{"formula": "free-standing TiO2(001) (α-PbO2-type parent phase, Pbcn, No. 60, thickness of 2 cation layers)", "case": "indexed on a 4.5 × 5.5 × 4.9 Å cell, bare", "xc": "HSE06 on r2SCAN+rVV10 geometries", "remark": "not checked against measurements; the film left that phase as it relaxed, and what it became depends on the search", "surface excess energy per unit area relative to the parent crystal, averaged over both sides [J/m^2]": 0.982, "magnitude of the vacuum potential step across the slab [eV]": 0.00}
{"formula": "freestanding ZrO2 membrane with (001) faces and 6 cation layers, derived from the tetragonal P42/nmc polymorph", "case": "indexed on a 3.6 × 3.6 × 5.2 Å cell, with 1 HCl taken up on each face per 26 Å² cell", "xc": "r2SCAN+rVV10", "remark": "not checked against measurements; the film left that phase as it relaxed, and what it became depends on the search", "slab energy in excess of the bulk crystal and free HCl at 0 K, divided by the total area of both surfaces [J/m^2]": 0.524, "total energy referenced to the bulk monoclinic (P21/c) crystal and isolated HCl molecules at T = 0 K [meV per cation]": 201.9, "binding energy per adsorbed HCl relative to the pristine film (negative for favorable binding) [eV]": -1.814}
{"formula": "polar o-phase (Pca21) HfO2 (011) film with 8 layers of metal ions and vacuum on both sides", "case": "polar axis c, with 1 × (O replaced by 2 F) on each face per 37 Å² cell", "xc": "LDA on r2SCAN+rVV10 geometries", "remark": "not checked against measurements; includes the effect of the field from its faces' net charge; it may have no barrier to the lower form; only metastable", "area-normalized excess energy ΔE/2A (average of both faces, relative to the crystal and free HF and H2O at 0 K) [J/m^2]": 0.684, "E_form referenced to monoclinic P21/c bulk and free molecular HF and H2O at 0 K [meV per cation]": 246.8}
{"formula": "a free-standing (001) film of 6 cation layers cut from tetragonal (P42/nmc) Hf0.5Zr0.5O2", "case": "indexed on a 3.6 × 3.6 × 5.2 Å cell, Hf and Zr in alternate planes, with 2 × (O replaced by 2 F) on each face per 26 Å² cell", "xc": "r2SCAN+rVV10", "remark": "not checked against measurements; the film left that phase as it relaxed, and what it became depends on the search", "area-normalized excess energy ΔE/2A (average of both faces, relative to the crystal and free HF and H2O at 0 K) [J/m^2]": -1.293, "E_form referenced to monoclinic P21/c bulk and free molecular HF and H2O at 0 K [meV per cation]": -250.2, "E_sub per substitution of 2 F for one O on the pristine slab, using HF and producing H2O (negative when energetically favoured) [eV]": -2.396, "magnitude of the vacuum potential step across the slab [eV]": 0.01}
{"formula": "substrate-free (010) film of beta-Ga2O3 (C2/m) made up of 3 cationic layers", "case": "indexed on a 12.2 × 3.0 × 5.8 Å cell, bare", "xc": "r2SCAN on r2SCAN+rVV10 geometries", "remark": "not checked against measurements; the film left that phase as it relaxed, and what it became depends on the search", "surface excess energy per unit area relative to the parent crystal, averaged over both sides [J/m^2]": 1.114, "energy relative to the bulk β (C2/m) phase [meV per cation]": 800.9, "magnitude of the vacuum potential step across the slab [eV]": 0.00}
{"formula": "a free-standing (0001) film of 4 cation layers cut from hexagonal (P-3m1) La2O3", "case": "indexed on a 3.9 × 3.9 × 6.1 Å cell, 2×2 cell, with 3 H2O taken up on each face per 53 Å² cell", "xc": "r2SCAN on r2SCAN+rVV10 geometries", "remark": "not checked against measurements; the film left that phase as it relaxed, and what it became depends on the search; the phase may yet survive in DFT", "slab energy in excess of the bulk crystal and free H2O at 0 K, divided by the total area of both surfaces [J/m^2]": -0.501, "energy relative to the bulk hexagonal (P-3m1) phase and free H2O at 0 K [meV per cation]": -209.0}
{"formula": "a free-standing (10-10) film of 2 cation layers cut from wurtzite (P63mc) ZnO", "case": "bare", "xc": "r2SCAN on r2SCAN+rVV10 geometries", "remark": "not checked against measurements; the film left that phase as it relaxed, and what it became depends on the search", "surface excess energy per unit area relative to the parent crystal, averaged over both sides [J/m^2]": 1.030, "energy above the bulk wurtzite phase (P63mc) [meV per cation]": 539.9, "magnitude of the vacuum potential step across the slab [eV]": 0.00}